Compound, Space group, Theory, Electron effective mass m* [m₀]
Ca1 Ge2 Mg1 O6, #15, DFT (r2SCAN), 0.41